| Crystal | Space group | System | Theory | Atomic volume [Å^3/atom] |
|---|---|---|---|---|
| MoZrHfN3 | I4mm | - | GGA-PBEsol | 11 |
| TaAlN | P4/nmm | - | GGA-PBEsol | 13 |
| Ni2FeMn | Pmmm | -2% biaxial strain parallel to (100) | MEAM (force field) | 11 |
| MoW3Se2Te6 | Pm | - | PBE+D3(BJ) | 24 |
| SnCdO3 | R32 | - | GGA-PBE | 13 |
| beta-Ge3N4 | P63/m | +1% biaxial strain in the (0001) plane | SevenNet-0 (machine-learned potential) | 13 |
| AlMn8Nb3 | P3m1 | -1% biaxial strain parallel to (0001) | GGA-PBE | 13 |
| W2Co2CuAl3 | Pmmm | at 8 GPa | GGA-PBEsol | 13 |
| Co3GeSnS2 | R-3m | -1% biaxial strain parallel to (0001) | GGA-PBEsol | 14 |
| Ti2Zr2HfN5 | R3m | - | r²SCAN | 11 |
| In3ScY2N6 | C2 | +1.6% [001] uniaxial strain | GGA-PBEsol | 13 |
| Cd3Cs2P2Se | P6/mmm | - | PET-OMat-S+D3(BJ) (machine-learned potential) | 54 |